DFT results

Crystal, Space group, Case, Theory, Remark, Theoretical Eg [eV], observed
HfPbGe2O8, C2/m, -, SOGGA11-X, -, 4.78, -
GaHg2CuSe2S2, P1, -, DFT (r2SCAN), doubtful: the gap is so narrow that the bands may be crossed or inverted, 0.10, -
iridium, Cmcm, -, HSEsol+SOC, -, 0.00, "Ir (phase not stated): band gap = 0 eV (metallic, no gap)"
CuHg2GaTe3S, Cm, +3.6% biaxial strain in the (001) plane, hybrid DFT (HSE06), -, 0.72, -
Sn2Rh3Ca, P6mm, -, DFT-PBEsol, -, 0.00, -
ZnAu3Ag2, P4/mmm, -, optB86b-vdW, -, 0.00, -
Al4PtRh3, Pmmm, -, DFT (r2SCAN), -, 0.00, -
Sr2SbSnBi, P21/m, -, r2SCAN+D3(BJ), -, 0.00, -